Calculated properties

crystal  space group  system  functional  remark  result  lab value
AuNiO2  P63/mmc, hexagonal  -  PBEsol+DMFT  -  largest lasting moment of a d shell in the paramagnet 1.617 μB; largest instantaneous moment of a d shell 1.759 μB; mass enhancement of the quasiparticles 3.723  -
InSn2Sb  R3m  -  optB88-vdW  doubtful: it includes the strain energy of another functional's geometry  energy of formation 0.13 eV/atom  -
RbLi5H4At2  C222, orthorhombic  -  DFT (r2SCAN)  without LO-TO splitting  top optical phonon 894 cm-1  -
In3Ga2Al2Sb7  I-4m2, tetragonal  -  DFT-PBEsol  -  shear modulus (Hill average) 25.00 GPa; Young's modulus (Hill average) 63.84 GPa; elastic constant C11 85.38 GPa; elastic constant C12 21.68 GPa; elastic constant C13 36.20 GPa; elastic constant C33 70.52 GPa  -
P2S3  Pnma, orthorhombic  -  mTASK  -  calculated smallest direct gap 1.476 eV  -
BaBi2O4  C2/m, monoclinic  under 3 GPa  r2SCAN+D3(BJ)-ATM  -  volume 17.6 Å³/atom  -
BeO  Pm-3n, cubic  under 10 GPa  hybrid DFT (HSE06)  -  calculated band gap 7.20 eV  BeO (P63mc) at ambient pressure: band gap 10.4 eV
SrYSi2  Amm2  -  DFT (r2SCAN)  -  density 3.942 g/cm³; mean distance to the nearest neighbour 2.778 Å; mean distance from Y to its 7 nearest neighbours 3.118 Å; mean distance from Sr to its 7 nearest neighbours 3.185 Å  -
ordered HgSe0.125Te0.875  P3m1, trigonal  -  Stillinger-Weber (force field)  without LO-TO splitting  top optical phonon 200 cm-1  -
Zn4Se2STe  I-42m, tetragonal  -  DFT (r2SCAN)  -  mean electron mass 0.14 m_e  -
Pb2CdI6  P-31m, trigonal  under biaxial strain of -1.5% in the (0001) plane  PET-OMAD-S+D3(BJ) (machine-learned potential)  -  energy relative to the unstrained cell 1.627 meV/atom; mean in-plane stress, positive in tension -0.479 GPa  -
Ni5Ag  P4/mmm  -  DFT (r2SCAN)  -  lowest optical phonon at the zone centre (negative if imaginary) 85.65 cm⁻¹  -
Y2ZnPd3  R-3m, rhombohedral  -  rVV10  -  volume 19.3 Å³/atom  -
Ir4Ga3Zn  P4/mmm  -  PET-OMat-S (machine-learned potential)  -  shear modulus (Hill average) 85.03 GPa; Young's modulus (Hill average) 224.8 GPa; elastic constant C11 332.0 GPa; elastic constant C12 153.2 GPa; elastic constant C13 148.8 GPa; elastic constant C33 326.2 GPa  -
AgCu2Al4  I4/mmm, tetragonal  with the lattice vectors of RhCu2Al4  hybrid DFT (HSE06)  -  density of states within about 0.2 eV of the Fermi level 0.220 states/eV per atom  -
Na2InAlSe2S2  C2, monoclinic  -  MN12-SX  -  calculated band gap 3.09 eV  -